monoclinic BiHg4Se2Cl5 [P21/c, monoclinic] by r2SCAN+rVV10 -> energy separation between the two highest valence bands 0.04 eV